DFT results

When a vacancy of Ti in free-standing monolayer TiS3 is calculated with rev-vdW-DF2 (remark: the same atoms are lower as another defect; not checked against measurements), the formation enthalpy of the neutral defect relative to hcp Ti is 6.10 eV, the formation energy in charge state 0 with the chemical potentials at the Ti-rich limit is 6.10 eV and the formation energy in charge state 0 with the chemical potentials at the S-rich limit is 1.94 eV.
We ran RPBE//rev-vdW-DF2 on the reaction Al(N(CH3)2)3* + ScI3* → Al(N(CH3)2)3I* + ScI2* on Al/Sc-terminated Al3Sc(111) and found that its Ea relative to separately adsorbed reactants is 1.31 eV.
We ran GGA-PBEsol on two layers of pseudomorphic Ru on Pt(111) (remark: the added element's arrangement is assumed) and found that its work function φ is 4.82 eV.
We ran r²SCAN on an In atom (neighbours O at 2.09, 2.10, 2.12, 2.18 and 2.21 Å; nearest metal Zn at 3.20 Å; 3.52 Å from the defect) at an O vacancy (charge +2; the missing O was bonded to 1 In, 1 Ga and 2 Zn; nearest metals Zn at 2.4 Å, Zn at 2.4 Å, Ga at 2.6 Å, Zn at 3.3 Å and Ga at 3.4 Å) in amorphous In-Ga-Zn oxide (In:Ga:Zn = 1:1:2) (remark: not checked against measurements; a learned potential made the glass; includes a lasting rearrangement of the glass; without the cell's charged background, about 0.2 eV higher per unit of positive charge; with the core hole its sign may differ) and found that its initial-state In 1s core-level shift (CLS) from the mean In binding energy in the defect-free film is -0.43 eV and its ΔEB(In 1s, initial state) with respect to the same site in the defect-free cell is -0.90 eV.
When gaseous IrI(CO) (name: carbonyliodoiridium) is calculated with ωB97M-V without VV10//ωB97X-D3(BJ) (remark: a ground state's spin is unsure), the net dipole moment is 2.56 D.
We ran HSE on the diamond-cubic Si Σ3 (771)/(113)[1-10] ATGB (remark: from thin grains and few k-points, so it can be tenths of an eV off; the two grains' band edges are offset, which narrows the gap) and found that its theoretical band gap is 0.75 eV, its highest filled level measured from the bulk valence band maximum is 0.25 eV and its lowest unoccupied level with respect to the bulk conduction band bottom is -0.08 eV.
When a complex of a silicon substitutional on hafnium and the hafnium vacancy in m-hafnium oxide (charge -3, spin 1/2, about C1 symmetry, nucleus: Hf with 7 O at 2.02 to 2.26 Å, 3.65 Å from the atom with the most spin) is calculated with r²SCAN on HSE06 geometries (remark: the isotropic part lacks core polarization), the Hf-177 isotropic HFCC is -2.30 MHz and the b(¹⁷⁷Hf) in A∥ = a + 2b is 0.06 MHz.
When Al(CH3)Cl2* → Al(CH3)Cl* + Cl* on Cu(111) is calculated with RPBE//rev-vdW-DF2 (remark: this method puts whole depositions too far uphill), the reaction energy for separately adsorbed reactants and products is 0.24 eV.
When thermal ALD of Al3Ta on Al-terminated Al3Ta(110) using Ta((CH3)3CN)(N(CH3)2)3 followed by Al(CH3)3 (doses: 10 Pa for 2 s then 100 Pa for 10 s, with 5 s purges) is calculated with a mean-field microkinetic model on optB88-vdW//rev-vdW-DF2 (worse than guessing on published processes) (remark: this model missed its lab check; growth from the precursor alone may be false; the model has no sink for the precursor's carbon, so any that stays limits growth; no growth of Al3Ta, with solid AlN favoured; that may be false, as this functional puts deposition too far uphill; not yet steady), the net GPC (Al, 300 °C) is 0.044 atoms/nm² and the net GPC (Ta, 300 °C) is 0.015 atoms/nm².
When fluorine at an interstitial site in hexagonal gallium nitride (charge -1, no free-carrier scattering, 1e20 defects/cm³, averaged over directions) is calculated with r²SCAN + T-matrix and Boltzmann transport (remark: this method missed its lab check on dopants that give free carriers; the defect's scattering is probably a little low), the κL at 200 K is 249 W m-1 K-1, the κL at 400 K is 123 W m-1 K-1 and the κL at 600 K is 83.3 W m-1 K-1.
We ran r²SCAN+rVV10 on layered hexagonal GaN (constrained planar) with 50% of the cations replaced by Sc in complete columns along the c axis (stress-free, Ga24Sc24N48 cell) and found that its lattice parameter a is 3.519 Å and its cell length c is 4.508 Å.
We ran PBE0-D3(BJ)//ωB97X-D3(BJ) on cleavage of the RhH(CO)2–CO bond in gas-phase RhH(CO)3 (remark: not checked against measurements) and found that its 0 K bond dissociation energy is 1.58 eV.
When the gas-phase reaction AgH → Ag + H is calculated with PBE0-D3(BJ) (remark: not checked against measurements), the reaction enthalpy for bond cleavage at 298 K is 214.6 kJ/mol and the ΔS_rxn at 298 K and 1 bar is 83 J/(mol K).
We ran LAK ΔSCF on r²SCAN geometries on a Ga atom (neighbours O at 1.92, 1.98, 1.99 and 2.02 Å; H at 1.61 Å; nearest metal Ga at 2.90 Å; 1.61 Å from the defect) at an O vacancy holding one H (charge -1; as H on metal; the missing O was bonded to 3 Ga; nearest metals Ga at 1.9 Å, Ga at 2.0 Å, Ga at 2.6 Å, Ga at 3.2 Å and Ga at 3.4 Å) in amorphous In-Ga oxide (In:Ga = 1:5) (remark: not checked against measurements; a learned potential made the glass; metals trap two of the electrons, and in HSE06 such forms are almost never as stable as charge +1; without the cell's charged background, about 0.2 eV higher per unit of positive charge) and found that its gallium 2p core-level binding energy minus its mean value in the film without defects is -0.29 eV.
When a vanadium substitutional on germanium in cristobalite-like germanium diselenide (I-42d) is calculated with DD-RSH-CAM, the d_min(V–Se), q = -3 is 2.48 Å and the off-center distance of the V dopant, charge state -3 is 0.51 Å.
We ran PBEsol ΔSCF on r²SCAN+rVV10 geometries on a Zr atom (in C8H25N4Zr; bonded to 4 N, and to O of the surface) of reacted Zr(NMe2)4 (turned into C8H25N4Zr (with H from the slab, on O)) on α-quartz SiO2(0001) with a geminal silanol surface concentration of 9.7 × 10¹⁴ cm⁻² (coverage 0.70 per nm²) (remark: its lab check passed, but had no case like this; its calibration, in a metal, may not carry over; other products may be lower; less sure for a transition metal in a compound) and found that its BE(Zr 3d5/2) relative to E_vac of the surface prior to adsorption (single-line experimental calibration) is 185.26 eV.
We ran r²SCAN+rVV10 on a free-standing (110) film of 8 cation layers cut from polar orthorhombic (Pca21) ZrO2 (polar axis c, at +3% biaxial strain, bare) (remark: not checked against measurements) and found that its avg. bond length (cation layer no. 1 from the surface, top/bottom avg.) is 2.077 Å, its avg. bond length (cation layer no. 2 from the surface, top/bottom avg.) is 2.157 Å, its avg. bond length (cation layer no. 3 from the surface, top/bottom avg.) is 2.158 Å and its avg. bond length (cation layer no. 4 from the surface, top/bottom avg.) is 2.164 Å.
We ran optB88-vdW//rev-vdW-DF2 on CH3 on Ru(10-15) (remark: the same calculation in rev-vdW-DF2 missed its lab check on binding energies) and found that its ΔG of adsorption at 200 °C and a pressure of 10 Pa, harmonic adsorbate model is -1.36 eV, its ΔG of adsorption at 300 °C and a pressure of 10 Pa, harmonic adsorbate model is -1.12 eV and its ΔG of adsorption at 400 °C and a pressure of 10 Pa, harmonic adsorbate model is -0.89 eV.
When a Zn atom (neighbours O at 1.96, 1.96 and 2.04 Å; H at 1.63 Å; nearest metal Zn at 2.96 Å; 1.63 Å from the defect) at interstitial H (charge -1; as H on metal; nearest metals Zn at 1.6 Å, Zn at 1.7 Å, In at 3.2 Å, In at 3.2 Å and Ga at 3.3 Å) in amorphous InGaZnO4 (a-InGaZnO4) is calculated with r²SCAN ΔSCF (remark: not checked against measurements; a learned potential made the glass; usually not the lowest form at this charge; without the cell's charged background, about 0.2 eV higher per unit of positive charge), the zinc 2p core-level binding energy minus its mean value in the film without defects is -0.17 eV.
We ran ωB97M-V//r²SCAN+rVV10 on tris(dimethylamino)silane adsorbed on amorphous Si3N4 with 4.3 NH2 and 4.3 NH per nm² (1.16 nm² cell) (remark: not checked against measurements; one patch of a glass that a learned potential made; the reference surface relaxed to a lower form; the slab has a lower form) and found that its adsorption energy for molecular (undissociated) adsorption, negative if favorable is -0.93 eV.
When the gas-phase dissociation AuMe(PH3)⁺ → AuMe + PH3⁺ is calculated with ωB97M-V//ωB97X-D3(BJ) (remark: not checked against measurements), the 0 K dissociation energy is 2.96 eV.
When substitutional Ru solute on the Ta site at a coherent (112) twin boundary in cubic tantalum (Ta) (Im-3m) (after sliding sideways from the ideal structure) is calculated with r²SCAN (remark: not checked against measurements), the segregation energy at the site closest to the fault plane (negative = bound) is 0.290 eV and the minimum segregation energy among sites near the fault, negative if attractive is 0.100 eV.
We ran ωB97M(2)//PBE0-D3(BJ) on the gas-phase reaction HfCp2Br2 → HfCp2Br + Br (remark: not checked against measurements) and found that its reaction enthalpy for bond cleavage at 298 K is 387.8 kJ/mol.
When NiCl2 adsorbate on Ni-terminated δ-Ni2Si(100) (lattice axes b < a < c) is calculated with optB88-vdW//rev-vdW-DF2 (remark: the same calculation in rev-vdW-DF2 missed its lab check on binding energies), the ΔG of adsorption at 200 °C and a pressure of 10 Pa, harmonic adsorbate model is -2.48 eV, the ΔG of adsorption at 300 °C and a pressure of 10 Pa, harmonic adsorbate model is -2.21 eV and the ΔG of adsorption at 400 °C and a pressure of 10 Pa, harmonic adsorbate model is -1.95 eV.